First-principles data

H-passivated diamond(111), neutral As atom on C's site, 0.88 nm² cell by r²SCAN+rVV10 (remark: this method missed its lab check; a carrier lies partly on the slab's underside; includes a rearrangement of the surface; its electronic state is in doubt; other bonds change too) → segregation energy to the first (surface) atomic layer, referenced to the eighth layer (negative if favorable) -3.78 eV
clean AlAs(001) with the c(4×4)β reconstruction, neutral Sb atom on As's site, 1.28 nm² cell by rev-vdW-DF2//r²SCAN+rVV10 (remark: r2SCAN+rVV10 missed its lab check) → segregation energy to the first (surface) atomic layer, referenced to the eighth layer (negative if favorable) -1.04 eV, segregation energy from the eighth atomic layer to the second atomic layer (a fourfold site next to two anions) (negative if favourable) -0.49 eV, segregation energy from the eighth atomic layer to the second atomic layer (a threefold site next to one anion) (negative if favourable) -0.59 eV, E_seg(8→4) (negative = favourable) -0.17 eV, energy change on moving the substituent from the eighth atomic layer to the sixth (negative if favourable) 0.03 eV